First-principles data

Calculations on umangite (Cu<sub>3</sub>Se<sub>2</sub>) with r²SCAN (remark: the magnetic order is undecided) yield a net magnetic moment μ of 0.11 μ_B/atom.
Calculations on DyCo3Si2 [Imma] with r²SCAN (remark: 4f moments left out) yield a net magnetic moment μ of 0.00 μ_B/atom.
Calculations on Mg<sub>11</sub>Mn<sub>2</sub>O<sub>13</sub> [Immm] with r²SCAN+U yield a net magnetic moment μ of 0.00 μ_B/atom.
Calculations on LaMnN<sub>2</sub> [Pmmn] with r²SCAN yield a net magnetic moment μ of 0.00 μ_B/atom.
With HSE, we obtain for Ag<sub>2</sub>InGaS<sub>4</sub> [I-42m] a net magnetic moment μ of 0.00 μ_B/atom.
With r²SCAN, we obtain for YSc<sub>3</sub>O<sub>6</sub> [P2<sub>1</sub>/m] a net magnetic moment μ of 0.00 μ_B/atom.
Calculations on Li2SnS3 [C2/c] with r²SCAN+rVV10 yield a net magnetic moment μ of 0.00 μ_B/atom.
Calculations on ZnSiSb<sub>2</sub> [I-42d] with r²SCAN yield a net magnetic moment μ of 0.00 μ_B/atom.
With r²SCAN, we obtain for K5Na3Ta5Nb3O24 [P1] a net magnetic moment μ of 0.00 μ_B/atom.
With r²SCAN, we obtain for Sr<sub>3</sub>Ir [Cmcm] a net magnetic moment μ of 0.00 μ_B/atom.
Calculations on SrLaFeRuO6 [Pc] with r²SCAN yield a net magnetic moment μ of 0.00 μ_B/atom.
Calculations on KNb2S4 [Imm2] with r²SCAN yield a net magnetic moment μ of 0.00 μ_B/atom.
With optB86b-vdW, we obtain for TaWSe<sub>4</sub> [P-6m2] a net magnetic moment μ of 0.00 μ_B/atom.
Calculations on RhPSe [P2<sub>1</sub>3] with r²SCAN+rVV10 yield a net magnetic moment μ of 0.00 μ_B/atom.
Calculations on CeSiO4 [I41/amd] with r²SCAN+rVV10 yield a net magnetic moment μ of 0.00 μ_B/atom.
Calculations on Ca<sub>3</sub>Fe<sub>2</sub>Re<sub>2</sub>O<sub>12</sub> [P1] with r²SCAN yield a net magnetic moment μ of 0.42 μ_B/atom.
Calculations on La<sub>16</sub>Ni<sub>8</sub>O<sub>33</sub> [I-4] with r²SCAN yield a net magnetic moment μ of 0.00 μ_B/atom.
With r²SCAN+rVV10, we obtain for Sc<sub>2</sub>AgTl [Fm-3m] a net magnetic moment μ of 0.00 μ_B/atom.
With r²SCANh, we obtain for Mg<sub>3</sub>SeS<sub>2</sub> [C2/c] a net magnetic moment μ of 0.00 μ_B/atom.
With r²SCAN, we obtain for tetragonal ordered CdTe<sub>0.25</sub>Se<sub>0.25</sub>S<sub>0.5</sub> [I-42m, No. 121] a net magnetic moment μ of 0.00 μ_B/atom.
Calculations on NaCuTiS3 [Pnma] with r²SCAN+rVV10 yield a net magnetic moment μ of 0.00 μ_B/atom.
Calculations on Ti<sub>4</sub>CN<sub>3</sub> [R-3m] with r²SCAN+rVV10 yield a net magnetic moment μ of 0.00 μ_B/atom.
With r²SCAN, we obtain for Y<sub>5</sub>Ru<sub>2</sub> [C2/c] a net magnetic moment μ of 0.00 μ_B/atom.
Calculations on Hf<sub>2</sub>Mo<sub>2</sub>C<sub>3</sub> [R-3m] with r²SCAN yield a net magnetic moment μ of 0.00 μ_B/atom.